Calculated properties

NiCuPt in Imma, 4.5 GPa / DFT-PBEsol / total magnetic moment per atom: 0.19 μB/atom
NiGe2 in Fm-3m / DFT (r2SCAN) / formation energy per atom: -0.12 eV/atom
BaAg2SiO3Se in Cmm2, +2% biaxial strain parallel to (100) / hybrid DFT (HSE06) / electron effective mass: 0.37 m0
Sc4AsTe4 in I4/m / DFT-PBEsol / atomic volume: 25.7 Å³/atom